DFT results

Task: estimate the r²SCAN result for Hf3Zn3C in Fd-3m, #227.
Answer: density 11.33 g/cm³, energy above competing phases -21 meV/atom, cohesive energy 4.99 eV/atom and states at Fermi level 0.58 per eV per atom

Task: estimate the r²SCAN result for Ba2IrSiO6 in Fm-3m.
Answer: density 8.26 g/cm³, energy above competing phases 310 meV/atom, cohesive energy 5.55 eV/atom and states at Fermi level 0.33 per eV per atom

Q: What does r2SCAN+rVV10 give for ZnInAsTe in I2_12_12_1, #24?
A: The density is 5.65 g/cm³, the energy above competing phases is 37 meV/atom and the cohesive energy is 2.88 eV/atom.

Q: What does r2SCAN+U give for LiMnVO4 in Cmcm, #63?
A: The density is 3.71 g/cm³ and the energy above competing phases is -5 meV/atom.

Experimentally, MnSn(BO3)2 (R-3) has a density of 4.78 g/cm³ (tusionite, dolomite type, calculated from cell, X-ray).
Task: estimate the r2SCAN+U result for dolomite-type MnSn(BO3)2.
Answer: density 4.77 g/cm³ and energy above competing phases -22 meV/atom

Q: What does r²SCAN give for BaLuCuS3 in Cmcm, #63?
A: The density is 5.81 g/cm³, the energy above competing phases is -60 meV/atom and the cohesive energy is 5.13 eV/atom.

Q: What does HSE06 give for ScTe5 in Cmcm, #63?
A: The density is 5.31 g/cm³ and the energy above competing phases is 54 meV/atom.

Task: estimate the r²SCAN result for W3Fe3C in Fd-3m.
Answer: density 13.92 g/cm³, energy above competing phases 91 meV/atom, cohesive energy 6.46 eV/atom and states at Fermi level 0.70 per eV per atom

Q: What does r²SCAN give for perovskite CaCrO3?
A: The density is 4.45 g/cm³, the energy above competing phases is 33 meV/atom and the cohesive energy is 5.50 eV/atom.

Measurements on CdPo (F-43m) find a density of 7.2 g/cm³ (sphalerite).
Q: What does r²SCAN give for cadmium polonide in F-43m, #216?
A: The density is 6.93 g/cm³, the energy above competing phases is -220 meV/atom and the cohesive energy is 1.99 eV/atom.

Q: What does r2SCAN+rVV10 give for BiInTa2O8 in P2/c, #13?
A: The density is 8.94 g/cm³, the energy above competing phases is 10 meV/atom and the cohesive energy is 6.29 eV/atom.

Q: What does PBEsol give for Hf4SiN3 in P6_3/mmc, #194?
A: The density is 12.56 g/cm³, the energy above competing phases is 96 meV/atom and the states at Fermi level is 0.34 per eV per atom.

Q: What does r2SCAN+U give for Ce3VO6 in R-3, #148?
A: The density is 6.22 g/cm³, the energy above competing phases is 60 meV/atom and the states at Fermi level is 1.06 per eV per atom.

Task: estimate the r²SCAN result for ZrFe3Si2 in C2/m, #12.
Answer: density 6.36 g/cm³, energy above competing phases 28 meV/atom, cohesive energy 5.29 eV/atom and states at Fermi level 0.40 per eV per atom

Q: What does r²SCAN give for Tl2VF5 in P4/mmm?
A: The density is 6.07 g/cm³ and the energy above competing phases is 21 meV/atom.

When Na2Se2 (P63/mmc) is measured, the density is 3.35 g/cm³ (Li2O2 type).
Q: What does r²SCAN give for sodium diselenide in P6_3/mmc, #194?
A: The density is 3.37 g/cm³, the energy above competing phases is -16 meV/atom and the cohesive energy is 2.81 eV/atom.

Task: estimate the r²SCAN result for Sc2In4O9 in P-3c1, #165.
Answer: density 6.18 g/cm³, energy above competing phases 41 meV/atom and cohesive energy 5.36 eV/atom

Task: estimate the r2SCAN+rVV10 result for Ca5Al2As6 in Pbam.
Answer: density 3.81 g/cm³, energy above competing phases -7 meV/atom and cohesive energy 4.05 eV/atom

Q: What does r²SCAN give for MnPd5S in P4/mmm, #123?
A: The density is 9.68 g/cm³, the energy above competing phases is 0 meV/atom, the cohesive energy is 4.17 eV/atom and the states at Fermi level is 0.39 per eV per atom.

Q: What does r2SCAN+rVV10 give for Cd2ZnTe3 in Cc, #9?
A: The density is 5.76 g/cm³, the energy above competing phases is 4 meV/atom and the cohesive energy is 2.48 eV/atom.

Task: estimate the r²SCAN result for Ho5NiPb3 in P6_3/mcm, #193.
Answer: density 10.57 g/cm³, energy above competing phases 13 meV/atom and states at Fermi level 0.73 per eV per atom

Task: estimate the r2SCAN+rVV10 result for Ti3NbAl2 in P-3m1, #164.
Answer: density 4.89 g/cm³, energy above competing phases 1 meV/atom, cohesive energy 5.19 eV/atom and states at Fermi level 0.99 per eV per atom

Task: estimate the r²SCAN result for CoTi2Se4 in C2/m, #12.
Answer: density 5.88 g/cm³, energy above competing phases 25 meV/atom, cohesive energy 4.55 eV/atom and states at Fermi level 0.46 per eV per atom

Q: What does r²SCAN give for HfSi2O6 in P4_2/mnm, #136?
A: The density is 6.56 g/cm³, the energy above competing phases is 304 meV/atom and the cohesive energy is 6.64 eV/atom.